zincblende iron mononitride by r2SCAN meta-GGA => C44 124.0 GPa, isotropic Poisson ratio (VRH) 0.362, longitudinal wave velocity of the polycrystalline aggregate 8.186 km/s, transverse elastic wave velocity in the polycrystal 3.808 km/s, θ_D^el 606.8 K
Rh2AuGe (Fm-3m), on the lattice of Rh2CuGe by r2SCAN meta-GGA => C44 36.55 GPa, isotropic Poisson ratio (VRH) 0.452, longitudinal wave velocity of the polycrystalline aggregate 5.354 km/s, transverse elastic wave velocity in the polycrystal 1.578 km/s, θ_D^el 227.4 K